Task: estimate the HSE06//r2SCAN+rVV10 result for the removal of one surface atom as LaF3(g) on hexagonal La2O3(0001) with 11.6 HF nm⁻² adsorbed on the initially clean surface (1.20 nm² cell) (remark: not checked against measurements; a rebuilt layer, which a real surface needn't reach; an upper bound).
Answer: energy cost of removal at the easiest site found, with any ligands abstracted from the surface 3.31 eV

Task: estimate the r2SCAN molecular dynamics result for the recoil ejection of O from the surface of fluorinated anatase TiO2(001), with 4.7 terminal F per nm² (kick along the outward normal to the O atom, which has 3 O-Ti bonds to the surface and lies 1.90 Å below the highest atom, 1.28 nm² cell at 0 K, one trajectory after a recoil of 13.44 eV).
Answer: local magnetic moment in the atomic spheres of the O at 4.3 fs 0.00 Bohr magnetons, local magnetic moment in the atomic spheres of the O at 8.93 fs 0.00 Bohr magnetons, local magnetic moment in the atomic spheres of the O at 13.35 fs 0.00 Bohr magnetons, local magnetic moment in the atomic spheres of the O at 19.82 fs 0.80 Bohr magnetons, local magnetic moment in the atomic spheres of the O at 27.53 fs 0.95 Bohr magnetons and local magnetic moment in the atomic spheres of the O at 36.82 fs 1.14 Bohr magnetons